DFT results

At the r2SCAN meta-GGA level, tetragonal WMn₂Co₄Ge [P4/mmm, tetragonal] shows a volumetric mass density of 10.22 g/cc, a cohesive energy (E_coh) of 4.80 eV atom⁻¹ and an electronic DOS g(EF) of 0.44 per eV per atom.
According to r2SCAN meta-GGA, tetragonal Li₂EuGeS₄ [I4̄2m, tetragonal] has a volumetric mass density of 3.70 g/cc, a decomposition energy ΔEd (compound minus competing phases) of -23 meV atom⁻¹ and a cohesive energy (E_coh) of 4.04 eV atom⁻¹. Measurements on Li2EuGeS4 (I-42m) find a density of 3.694 g/cm³ (tetragonal, 173 K, calculated from X-ray cell).
At the DFT (PBE) level, LaTaO4 [P2/c] shows a volumetric mass density of 7.55 g/cc, a decomposition energy ΔEd (compound minus competing phases) of -48 meV atom⁻¹ and a cohesive energy (E_coh) of 7.38 eV atom⁻¹.
At the r2SCAN meta-GGA level, orthorhombic Zr₂Ir₃PtCu₂ [Cmmm, orthorhombic] shows a volumetric mass density of 14.80 g/cc, a decomposition energy ΔEd (compound minus competing phases) of 14 meV atom⁻¹, a cohesive energy (E_coh) of 6.47 eV atom⁻¹ and an electronic DOS g(EF) of 0.32 per eV per atom.
According to r2SCAN+rVV10, tetragonal germanium disulfide [I4̄2d, tetragonal] has a volumetric mass density of 3.25 g/cc, a decomposition energy ΔEd (compound minus competing phases) of -118 meV atom⁻¹ and a cohesive energy (E_coh) of 3.80 eV atom⁻¹. Measurements on GeS2 (phase not stated) find a density of 2.94 g/cm³ (287 K) and a cohesive energy of 3.63 eV per atom (heats of formation).
At the DFT (PBE) level, Heusler Fe₂MnSi shows a volumetric mass density of 7.40 g/cc, a decomposition energy ΔEd (compound minus competing phases) of -2 meV atom⁻¹, a cohesive energy (E_coh) of 4.91 eV atom⁻¹ and an electronic DOS g(EF) of 0.78 per eV per atom.
According to r2SCAN meta-GGA, 3R-LaCuO₂ has a volumetric mass density of 5.38 g/cc and a decomposition energy ΔEd (compound minus competing phases) of 19 meV atom⁻¹.
At the r2SCAN+U+rVV10 level, monoclinic Tl₂Ti₂BrCl₅ [C2, monoclinic] shows a volumetric mass density of 4.84 g/cc and a decomposition energy ΔEd (compound minus competing phases) of 11 meV atom⁻¹.
At the r2SCAN meta-GGA level, Al2Se3 [Cc] shows a volumetric mass density of 3.81 g/cc, a decomposition energy ΔEd (compound minus competing phases) of -44 meV atom⁻¹ and a cohesive energy (E_coh) of 3.96 eV atom⁻¹. Experimentally, Al2Se3 (Cc) has a density of 3.91 g/cm³ (monoclinic). Experimentally, Al2Se3 (phase not stated) has a cohesive energy of 3.93 eV per atom (heats of formation).
At the r2SCAN meta-GGA level, rhombohedral RbScSiO₄ [R3̄, rhombohedral] shows a volumetric mass density of 3.35 g/cc, a decomposition energy ΔEd (compound minus competing phases) of 54 meV atom⁻¹ and a cohesive energy (E_coh) of 6.05 eV atom⁻¹.
According to r2SCAN meta-GGA, trigonal LiMgZrN₂ [P3m1, trigonal] has a volumetric mass density of 4.60 g/cc, a cohesive energy (E_coh) of 4.80 eV atom⁻¹ and an electronic DOS g(EF) of 0.25 per eV per atom.
According to r2SCAN meta-GGA, Li2Rh4ZnGa [P4/mmm] has a volumetric mass density of 9.08 g/cc, a cohesive energy (E_coh) of 4.03 eV atom⁻¹ and an electronic DOS g(EF) of 0.86 per eV per atom.
According to r2SCAN+rVV10, rhombohedral Tl₃SbS₃ [R3m, rhombohedral] has a volumetric mass density of 7.13 g/cc and a cohesive energy (E_coh) of 3.15 eV atom⁻¹.
At the r2SCAN+rVV10 level, LiTl2CuTe2 [Pmn21] shows a volumetric mass density of 8.04 g/cc and a cohesive energy (E_coh) of 3.02 eV atom⁻¹.
At the r2SCAN+rVV10 level, orthorhombic Rb₄N₅(N₃)I₂ [Pmm2, orthorhombic] shows a volumetric mass density of 3.29 g/cc, a decomposition energy ΔEd (compound minus competing phases) of 106 meV atom⁻¹ and a cohesive energy (E_coh) of 3.72 eV atom⁻¹.
According to r2SCAN meta-GGA, rhombohedral WRe₂Rh₂ [R3̄m, rhombohedral] (spin-paired calculation) has a volumetric mass density of 17.46 g/cc, a cohesive energy (E_coh) of 6.86 eV atom⁻¹ and an electronic DOS g(EF) of 0.734 per eV per atom.
According to r2SCAN meta-GGA, rhombohedral Y₂ZnPbBi [R3̄m, rhombohedral] has a volumetric mass density of 8.07 g/cc, a decomposition energy ΔEd (compound minus competing phases) of 0 meV atom⁻¹, a cohesive energy (E_coh) of 3.74 eV atom⁻¹ and an electronic DOS g(EF) of 0.15 per eV per atom.
According to r2SCAN+rVV10, monoclinic OsOF₃ [Cc, monoclinic] has a volumetric mass density of 7.19 g/cc, a decomposition energy ΔEd (compound minus competing phases) of 21 meV atom⁻¹ and a cohesive energy (E_coh) of 4.57 eV atom⁻¹.
According to DFT (PBE), hexagonal PaUMo₂B₆ [P6̄m2, hexagonal] has a volumetric mass density of 10.10 g/cc, a decomposition energy ΔEd (compound minus competing phases) of 65 meV atom⁻¹, a cohesive energy (E_coh) of 6.85 eV atom⁻¹ and an electronic DOS g(EF) of 0.81 per eV per atom.
At the r2SCAN meta-GGA level, hexagonal Hf₂Zr₃GaAl₃ [P6₃/mcm, hexagonal] shows a volumetric mass density of 7.35 g/cc, a decomposition energy ΔEd (compound minus competing phases) of 69 meV atom⁻¹, a cohesive energy (E_coh) of 5.30 eV atom⁻¹ and an electronic DOS g(EF) of 0.78 per eV per atom.
According to HSE06 hybrid DFT, hexagonal BaAuBi [P6₃/mmc, hexagonal] has a volumetric mass density of 9.10 g/cc and a decomposition energy ΔEd (compound minus competing phases) of -136 meV atom⁻¹.
According to r2SCAN+U, monoclinic Sr₃CoPtO₅ [C2/c, monoclinic] has a volumetric mass density of 6.83 g/cc and a decomposition energy ΔEd (compound minus competing phases) of -1 meV atom⁻¹.
At the r2SCAN meta-GGA level, WPN3 [P31m] shows a volumetric mass density of 8.56 g/cc, a decomposition energy ΔEd (compound minus competing phases) of 17 meV atom⁻¹, a cohesive energy (E_coh) of 5.63 eV atom⁻¹ and an electronic DOS g(EF) of 0.21 per eV per atom.
According to DFT (PBE), tetragonal LaRuP [P4/nmm, tetragonal] has a volumetric mass density of 6.76 g/cc, a decomposition energy ΔEd (compound minus competing phases) of 47 meV atom⁻¹, a cohesive energy (E_coh) of 5.84 eV atom⁻¹ and an electronic DOS g(EF) of 0.17 per eV per atom.